Simulation summary

compound, symmetry, system, functional, remark, result
monoclinic HfO2(001) slab supported on non-crystalline SiO2, -, O atom (bonded to 1 Si at 1.65 Å and 2 Hf at 2.11 to 2.27 Å; 2.4 Å from the defect's centre; 0.1 Å into the amorphous SiO2 from the interface) at an O vacancy (charge 0; 0.5 Å into the monoclinic HfO2 from the interface) in a stack, HSE06 ΔSCF, atoms' shifts narrowly missed their lab check; one small model of the interface; includes this model's interface dipole, O 1s binding energy shift with respect to the average peak position within the monoclinic HfO2 without the defect 0.93 eV
amorphous 1:1:4 indium-gallium-zinc oxide, -, O atom (of those within 4 Å) whose 1s level changes most at an O vacancy (charge +2), LAK ΔSCF on r²SCAN geometries, "not checked against measurements; a learned potential made the glass; without the cell's charged background, about 0.2 eV higher per unit of positive charge; some sites include a lasting rearrangement of the glass", "mean O 1s binding energy of 16 sites minus that of all O atoms in the defect-free film 0.37 eV; O 1s BE shift vs. the defect-free film's O mean (lowest of 16 sites) -0.69 eV; shift in O 1s core-electron binding energy (ΔCEBE) from the O average of the film without defects, maximum of 16 sites 1.31 eV; O 1s BE shift vs. the defect-free film's O mean (average of the 4 sites with 1 In, 1 Ga, and 1 Zn nearest neighbors) 0.36 eV; O 1s XPS binding-energy shift from the element's average in the defect-free film (mean over the 3 sites 4-fold coordinated by Zn) 0.45 eV"
amorphous Ga2O3, -, O atom (of those within 4 Å) whose 1s level changes most at an O vacancy holding one H (charge +1), HSE06 ΔSCF on r²SCAN geometries, "not checked against measurements; a learned potential made the glass; without the cell's charged background, about 0.2 eV higher per unit of positive charge; some sites include a lasting rearrangement of the glass", "mean O 1s binding energy of 12 sites minus that of all O atoms in the defect-free film 0.40 eV; O 1s BE shift vs. the defect-free film's O mean (lowest of 12 sites) -1.06 eV; shift in O 1s core-electron binding energy (ΔCEBE) from the O average of the film without defects, maximum of 12 sites 1.24 eV"
bare monoclinic HfO2(001), -, "O atom (in ClMoO2; bonded to Mo) of reacted MoO2Cl2 (split into ClMoO2 (on Hf and O) and Cl (on Hf)), coverage 0.95 per nm²", PBEsol ΔSCF on r²SCAN+rVV10 geometries, "not checked against measurements; the surface is metastable, as it has a lower form; other products may be lower", O 1s core-level shift (CLS) from the line of O bound to Mo in gas-phase MoO2Cl2 -2.00 eV
Al2O3/SiO2 gate stack on Si(001), -, O atom (bonded to 1 Si at 1.64 Å and 2 Al at 1.87 to 1.92 Å; 0.5 Å into the amorphous SiO2 from the SiO2/Al2O3 interface nearest the channel's lower face) in a stack, PBEsol ΔSCF on HSE06 geometries, atoms' shifts narrowly missed their lab check; one small model of the interface, "ΔEB(O 1s) relative to the average inside the amorphous SiO2 on the upper channel face 0.18 eV; O 1s binding energy shift due to initial-state effects, relative to the line averaged over the interior of the amorphous SiO2 film on the channel's upper side 0.33 eV; core-hole screening component of the oxygen 1s XPS shift from the mean peak position inside the amorphous SiO2 covering the channel's top face -0.15 eV"
orthorhombic Hf0.5Zr0.5O2(100) on amorphous SiO2, -, O atom (bonded to 2 Hf at 2.08 to 2.23 Å and 2 Zr at 2.14 to 2.27 Å; 2.6 Å from the defect's centre; 5.1 Å into the orthorhombic Hf0.5Zr0.5O2 from the interface) at an O vacancy (charge +2; 5.7 Å into the orthorhombic Hf0.5Zr0.5O2 from the interface) in a stack, HSE06 ΔSCF, atoms' shifts narrowly missed their lab check; one small model of the interface; the alloy is an ordered stand-in; atoms move off their sites; the defect has rebonded away from its first site, "ΔBE (O 1s, same atom, with defect minus without) 0.43 eV"
clean (100)-oriented TiN surface, -, "O atom (in ClMoO2; bonded to Mo, and to Ti of the surface; one of 2 alike) of the adsorbed product of the step MoO2Cl2 → MoO2Cl* + Cl*, coverage 0.86 per nm²", r²SCAN ΔSCF on r²SCAN+rVV10 geometries, not checked against measurements; the product may have lower forms, "ΔEB(O 1s) relative to Mo-bonded O in MoO2Cl2 gas with the surface's pre-adsorption work function added -5.66 eV; initial-state term of ΔEB(O 1s) relative to O attached to Mo in MoO2Cl2 gas, after adding the work function Φ of the adsorbate-free surface -2.90 eV; core-hole screening part of the O 1s CLS relative to O bonded to Mo in an isolated MoO2Cl2 molecule, with the pre-adsorption surface work function added to the binding energy -2.76 eV"
alpha-quartz SiO2, P3221, "P on Si's site next to a vacancy of O, charge -1, atom: O with 1 Si at 1.63 Å and 1 P at 1.67 Å, 1.5 Å from the defect", r²SCAN ΔSCF, such values missed their lab check, "O 1s binding energy shift with respect to the pristine bulk -1.29 eV; initial-state component of the oxygen 1s XPS chemical shift, referenced to the defect-free host -0.66 eV; final-state contribution to the O 1s core-level shift relative to the perfect crystal -0.63 eV"